Calculated properties

compound	space group	method	remark	result
TaGe	F-43m	PBE	doubtful: the cell is unstable against strain in DFT	elastic constant C11 96.39 GPa; elastic constant C12 84.47 GPa; elastic constant C44 -12.32 GPa
hexagonal Co6 Ta1 W1	P-6m2	EAM (force field)	-	elastic constant C11 127.8 GPa; elastic constant C12 388.1 GPa; elastic constant C13 144.1 GPa; elastic constant C33 355.0 GPa; elastic constant C44 47.17 GPa